We ran PET-OMat-S (machine-learned potential) on the (110) surface of CoAgAl2 [P4/mmm] (6.0 Å film) and found that its E_surf is 1.35 J/m^2.
When rock-salt TiN (0 0 1) [Fm-3m] (8.4 Å slab) is calculated with RPBE (remark: doubtful: it includes the strain energy of another functional's geometry), the E_surf is 0.99 J/m^2.